regular Si-Si bond near the SiO₂/strained-Si₀.₅Ge₀.₅(001) interface (lattice-matched in plane to Si), 1.6 Å into the Si0.5Ge0.5 from interface 1, total charge 0, reaction: Si-Si + HCl → Si-Cl + H-Si | r2SCAN + harmonic transition-state theory (remark: one path at one site in one model; more than one step, with one saddle converged; only H's modes are counted; no tunnelling; not checked against measurements) | factor by which the forward reaction is faster with hydrogen than with deuterium at 125 °C: 2.7 | factor by which the forward reaction is faster with hydrogen than with deuterium at 400 °C: 2.0 | reverse H/D kinetic isotope effect at 125 °C: 2.4 | reverse H/D kinetic isotope effect at 400 °C: 1.8